Calculated properties

r²SCAN run on Li2NiO3 (space group C2/m) finished: mass per unit volume = 4.23 g/cm³, energy above the lowest-energy combination of other phases = -70 meV/atom, cohesive energy of the solid = 4.38 eV per atom
r²SCAN run on Ba3Sc2O6 (space group I4/mmm, No. 139) finished: mass per unit volume = 5.38 g/cm³, energy above the lowest-energy combination of other phases = -11 meV/atom, cohesive energy of the solid = 6.16 eV per atom
r²SCAN+rVV10 run on Th3RuTe2 (space group Cmcm, No. 63) finished: mean atomic volume = 27 A^3/atom
r²SCAN run on Ti2AlC MAX phase, neutral aluminum vacancy, Al-rich growth conditions finished: formation enthalpy = 3.0 eV
r²SCAN run on ZrIr2In7 (space group I4/mmm) finished: mass per unit volume = 9.77 g/cm³, energy above the lowest-energy combination of other phases = 29 meV/atom, cohesive energy of the solid = 3.99 eV per atom, Fermi-level density of states = 0.30 per eV per atom
r²SCAN+rVV10 run on (0 1 0)-oriented MgZn2Te3 surface (space group Cc, No. 9) finished: χ (semilocal DFT) = 3.28 eV, semilocal ionization energy = 5.59 eV
r²SCAN, against HSE06's band edges run on Bi24V2O41 (space group P222, No. 16), manganese on the bismuth site finished: acceptor ionization energy ΔE_A from the valence band edge = 2.29 eV
r²SCANh run on Ba3In4Bi4 (space group Immm, No. 71) finished: net magnetization = 0.0 μ_B/atom